compound & space group & functional & ΔH_f [eV atom⁻¹] & measured \\
\hline
LaB6 & Pm-3m & vdW-DF3-opt2 & -0.6 & formation enthalpy -400.4 kJ/mol (298 K, solution calorimetry in Pt) \\